Simulation summary

Pb3ZnCa5 (space group P63/mcm, #193), (11-20) face, 9.4 Å thick film; r2SCAN+SOC; DOS near EF (about ±0.2 eV): 0.650 states/eV per atom
Cu2AsSe2S (space group Cmc21, #36), (010) face, 11.0 Å thick film; r2SCAN; DOS near EF (about ±0.2 eV): 0.553 states/eV per atom
SnTi4C2Se (space group P-6m2, #187), (11-20) face, 4.8 Å thick film; LDA; DOS near EF (about ±0.2 eV): 0.430 states/eV per atom
anti-ThCr2Si2-type BiGd2O2; HSE06; DOS near EF (about ±0.2 eV): 0.111 states/eV per atom; spin polarisation near the Fermi level: -1.11 %; largest atomic spin magnetic moment: 6.926 μB
NiSrGe2 (space group Cmmm, #65); WC; DOS near EF (about ±0.2 eV): 0.508 states/eV per atom
Al4Cu2Co (space group R-3m, #166); LDA; DOS near EF (about ±0.2 eV): 0.552 states/eV per atom; largest atomic spin magnetic moment: 0.000 μB
IrZrP (space group Pnma, #62), (100) face, 13.0 Å thick film; r2SCAN+SOC; DOS near EF (about ±0.2 eV): 0.329 states/eV per atom
SnCa3 (space group P63/mmc, #194), (0001) face, 5.6 Å thick film; HSE06; DOS near EF (about ±0.2 eV): 1.072 states/eV per atom